C4H10O in P1, P = 1.5 GPa
functional: DD-PBE0
calculated lowest direct bandgap: 10.11 eV

Mg2WO5 in Cmcm
functional: DFT (r2SCAN)
calculated lowest direct bandgap: 3.137 eV